Simulation summary

2-atom antimony cluster supported on monolayer SnS2 in the 1T phase, best structure from the search, no reaction with the substrate
functional: DFT (PBEsol)
remark: the same calculation in r2SCAN+rVV10 missed its lab check
E_b/n relative to isolated adatoms (positive = attractive): 0.51 eV
energy to remove one atom from the cluster as an isolated adatom: 1.01 eV
cluster binding energy per atom with respect to atoms in vacuum (> 0 if bound): 2.06 eV

cubic NiAl (nickel monoaluminide) (Pm-3m, no. 221), random distribution of Cl on the Ni sublattice, 11.8 defects per 100 lattice sites, i.e. 24% of the Ni sublattice
functional: r2SCAN on PBEsol geometries
remark: the lattice partly rebuilt itself on relaxing; a cell changed shape, which a film might not allow
N(E_F): 0.30 states/(eV atom)

third transition state in the aqueous cleavage of the Si-Sb bond of SiH2(OH)-SbH2 (a cluster model of antimony-doped silicon) by water (helped by NH3), 3 further explicit waters, etchant at 1 mol/L, associative path; at this point: H transfer
functional: ωB97M-V/SMD//B3LYP-D4
IAO-derived charge of the silicon center: 1.35 e
IAO charge on the leaving Sb: -0.20 e

α-quartz SiO2(0001) slab terminated with 9.7 fluorine atoms per nm², etch step (*O)SiF3 + CF4(g) → *OCF3 + SiF4(g) (CF4 breaking the last Si-O back bond; once the site has reacted with 1 HF), cell area 1.44 nm²
functional: HSE06-D3(BJ)//r2SCAN+rVV10
remark: one edge is a state of the slab's back
theoretical band gap of the thin slab before the reaction step, including surface states: 7.74 eV
HOMO level of the slab before the etch step (E_vac = 0): -10.19 eV
E_LUMO (slab, before reaction, vs. vacuum): -2.46 eV
theoretical thin-slab energy gap at the reaction saddle point, taking surface states into account: 4.09 eV
theoretical post-step slab gap (thin slab, incl. surface states, free of gaseous products): 7.68 eV
highest occupied eigenvalue of the reacted slab, referenced to the vacuum level, with no gas-phase products present: -10.11 eV

reaction chd* → cyclo[CH2CHCHCHCHCH]* + H* on Ir(111) precovered with 1.9 hfac per nm², 1.61 nm² cell, chd: 1,3-cyclohexadiene, hfac: hexafluoroacetylacetonate
functional: optB88-vdW//rev-vdW-DF2
remark: the same calculation in rev-vdW-DF2 missed its lab check on clean surfaces' barriers; the clean surface's cell may differ in width
change in transition-state energy from the clean surface, with both energies relative to the gas: -0.10 eV

β-Si3N4(0001) with 6.0 NH2 and 6.0 NH per nm², reaction N-H* + In(NMe2)3 → N-In(NMe2)2* + HNMe2 (first ligand exchange), 1.50 nm² cell
functional: r2SCAN+rVV10
zero-point correction to the barrier height measured from the adsorbed reactants: -0.10 eV
ΔZPE‡ relative to the separated reactants: -0.05 eV
zero-point energy correction to the adsorption energy before reaction: 0.05 eV
zero-point vibrational energy (ZPVE) correction to the energy of reaction, from separated reactants to separated products: 0.02 eV

OSG network (SiCOH) of composition Si32C16O48H32 whose bridging units are 25% CH2, reaction Si-O + H2S → Si-SH + H-O of one molecule with one Si-O bond, one bond chosen for a low TS, 1.64 Å long, coordination 3 O + 1 C at the attacked Si and 2 Si at the leaving O, angle at that O 135°
functional: PBE0-D3(BJ) on r2SCAN+rVV10 geometries
remark: not checked against measurements; the glass is a bond-switching model
E(pre-reaction complex) − E(empty glass) − E(free molecule): -0.19 eV

bare (111)-oriented rhodium surface, C atom (bonded to 3 H and Pt, and to Rh of the surface) of intact adsorbed Pt(MeCp)Me3, coverage 1.01 × 10¹⁴ cm⁻²
functional: r2SCAN ΔSCF on r2SCAN+rVV10 geometries
remark: not checked against measurements; partly dissociated, with a bond stretched by over 18%
C 1s BE shift (adsorbate-free surface WF added, ref. C bonded to 3 H and Pt in MeCpPtMe3 gas): -0.78 eV
initial-state part of the C 1s shift (relative to C bonded to 3 H and Pt in gaseous Pt(MeCp)Me3, after adding the adsorbate-free surface's work function): 1.93 eV
final-state (screening) part of the C 1s shift (relative to C bonded to 3 H and Pt in gaseous Pt(MeCp)Me3, after adding the adsorbate-free surface's work function): -2.71 eV

amorphous In-Ga-Zn-O (In:Ga:Zn = 1:1:4), Ga atom (bonded to 4 O; 3.30 Å from the defect) at interstitial H (charge +1; as a hydroxyl; nearest metals Zn at 2.4 Å, Zn at 2.4 Å, Zn at 2.4 Å, Zn at 2.6 Å and In at 2.7 Å)
functional: r2SCAN meta-GGA
remark: not checked against measurements; a learned potential made the glass; includes a lasting rearrangement of the glass; without the cell's charged background, about 0.2 eV higher per unit of positive charge; with the core hole its sign may differ
initial-state Ga 1s binding energy relative to the average for gallium in the defect-free film: -0.34 eV
Ga 1s BE shift (initial state only, same atom, defective minus pristine): 0.06 eV

In-Zn-O in the amorphous phase (In:Zn at. ratio 2:1), O atom (bonded to 4 In at 2.13 to 2.29 Å), quenched structure 4, no defects
functional: LAK on r2SCAN geometries
remark: such values missed their lab check; a learned potential made the glass
¹⁷O quadrupole coupling C_Q (eQV_zz/h): -1.32 MHz

3C-SiC (F-43m), Pt on Si's site, charge +2
functional: PBEsol (partly with r2SCAN force constants) + T-matrix
remark: not checked against measurements; the defect's scattering is probably a little low; a charged defect's resonance can depend on the cell's size; from a small supercell, whose images affect the defect strongly
lowest resonance frequency in phonon scattering from the phase shifts, including broad resonances: 3.3 THz

polar orthorhombic (Pca21) HfO2 with Lu on 6.25% of the cation sites and compensating vacancies on 1.56% of the O sites, clamped to the polar phase's (001) plane at -2% biaxial strain, in its own lowest orientation, one quasi-random Hf30Lu2O63 cell
functional: r2SCAN meta-GGA
remark: not checked against measurements
shortest axis of the pseudocubic unit cell: 4.940 Å
second-longest pseudocubic lattice parameter: 5.149 Å
pseudocubic long-axis length: 5.276 Å